Computed values

tetragonal ScZrCdZn intermetallic (P4mm)
functional: MACE-MPA-0 (machine-learned potential)
bulk elastic modulus: 73 GPa

CsKTe (F-43m)
functional: AFQMC
V/N: 52 Å³/atom

trigonal Sc5FeTe6 (scandium iron telluride) (P-31m)
functional: PET-OMat-S (machine-learned potential)
remark: without LO-TO splitting
highest-frequency Γ mode without LO–TO splitting: 234 cm⁻¹

monoclinic Tl4I3Cl (Cm)
functional: rVV10
G_VRH: 6.47 GPa
aggregate Young's modulus Y (VRH): 17.41 GPa
maximum zone-centre vibrational frequency of the computational cell: 119.2 cm⁻¹
formation energy referenced to the Cmcm phases of TlI and TlCl: 20.39 meV per atom
ν_H: 0.346